First-principles data

* Co2CuIn [P3m1], in the Co2CuAl lattice: RPBE net spin moment 0.75 μB/atom
* HfMoCN [P-6]: PW91 DOS near EF (about ±0.4 eV) 0.318 states/eV per atom
* B6N5Sb [R32]: GFN1-xTB (tight binding) (remark: doubtful: it relaxed to a cell whose proportions differ from the given one's by over 8%) atomic volume 10.7 Å3/atom
* Tm2V3Mn2Ga12 [R-3m]: PBE atomic volume 16.7 Å3/atom
* PbSr3F8 [C2/m]: HSE06@PBE calculated direct band gap 6.701 eV
* InGe2SbTe5 [P3m1]: rev-vdW-DF2 ΔHf -0.15 eV per atom
* Y2CdSe4 [P3m1], at p = 0.5 GPa: B3LYP calculated direct band gap 1.651 eV
* ZrTaNb2N4 [P3m1], (0001) biaxial strain, ε = +1.2%: SevenNet-l3i5 (machine-learned potential) atomic volume 11.3 Å3/atom
* La2CuSnO6 [R-3]: PBE mass density 6.930 g/cm3, average nearest-neighbor distance 2.144 Å, a 5.799 Å, lattice constant c 13.73 Å, mean Cu-site bond distance (CN = 6) 2.105 Å
* PdTaNbS6, sheet, +4% in-plane biaxial strain: SevenNet-0 (machine-learned potential) total energy per atom referenced to zero strain 28.25 meV/atom, average in-plane stress (tensile positive) 3.172 N/m
* In2PSb [P3m1]: PBEsol+D3(BJ) (remark: doubtful: it includes the strain energy of another functional's geometry) ΔHf -0.02 eV per atom
* KCoVF6 [C2/c]: r²SCAN highest spin moment of any atom 2.760 μB
* SiSn [F-43m]: PBE calculated direct band gap 0.422 eV
* YScAlN3 [P3m1]: LAK CBM effective mass 0.34 m_e
* Cs5NaSe3 [P-62m]: PBEsol calculated direct band gap 1.194 eV
* HfZr2TiO8 [Cmm2], (001) biaxial strain, ε = -3%: r²SCAN (remark: doubtful) CBM effective mass 1.50 m_e